Simulation summary

With PET-MAD-S 1.6 (machine-learned potential), we obtain for GaRuSr2 (R3m) a volume of 32.5 Å³ per atom.
With vdW-DF3-opt2, we obtain for K2NaAuO (P4/mmm) a volume of 25.1 Å³ per atom.
With BEEF-vdW, we obtain for TiHfSi (Ima2) a volume of 17.2 Å³ per atom.
Calculations on Al6P5As (Pmm2) with LAK (remark: doubtful: it includes the strain energy of another functional's geometry) yield a formation energy of -0.73 eV per atom.
With MACE-MPA-0 (machine-learned potential), we obtain for Lu2Ba3O6 (I4/mmm) a lowest optical phonon at the zone centre (negative if imaginary) of 47.03 cm⁻¹.
Calculations on Cd3Se2Te (Imm2) with HLE16 yield a calculated band gap of 1.53 eV.
With DFT-PBEsol, we obtain for ZrCu2Ga (P63/mmc) a bulk modulus of 144 GPa.
Calculations on ordered Sn0.6Si0.3Ge0.1 (R3m) (+1% uniaxial strain along [11-20]) with MACE-MPA-0 (machine-learned potential) (remark: without LO-TO splitting) yield a highest zone-center phonon of 299 cm⁻¹.